Compound	Symmetry	Theory	Volume [Å³/atom]
NpRh2Ge2	I4/mmm	SevenNet-l3i5 (machine-learned potential)	18